compound, case, theory, "calculated band gap of the thin slab before the reaction step, including surface states [eV]", pre-reaction highest occupied energy level of the slab with respect to vacuum [eV], "slab conduction band minimum (CBM) including surface states, relative to vacuum, before reaction [eV]", "calculated E_gap (thin slab, incl. surface states, TS) [eV]", "calculated E_LUMO − E_HOMO of the reacted thin slab (surface states counted, any gas product removed) [eV]", "E_HOMO of the reacted slab (E_vac = 0, any gas product removed) [eV]"
α-cristobalite SiO2(101) slab terminated by 4.9 single Si–OH groups per nm² of surface, "etch step (*O)SiF(CH3)2 + HF(g) → *OH + SiF2(CH3)2(g) (HF breaking the last Si-O back bond), computational cell spanning 1.63 nm² in the surface plane", HSE06-D3(BJ)//r2SCAN+rVV10, 7.30, -8.40, -1.10, 7.34, 7.75, -9.19